Calculated properties

compound	symmetry	method	remark	result
ordered Sr0.5Ca0.5Sn0.5Ge0.5Se2	No. 2	PET-OMAD-S (machine-learned potential)	-	bulk modulus B 39 GPa
Mn6 S1 Te5	No. 155	DFT (PBEsol)	not the ground state	electronic density of states near the Fermi level (within about 0.4 eV) 0.927 states/eV per atom; spin polarisation near the Fermi level -31.51 %; polycrystalline shear modulus in the Voigt-Reuss-Hill approximation 29.15 GPa; modulus of elasticity (Hill average) 70.55 GPa; elastic stiffness coefficient c11 81.23 GPa; elastic stiffness coefficient c12 30.17 GPa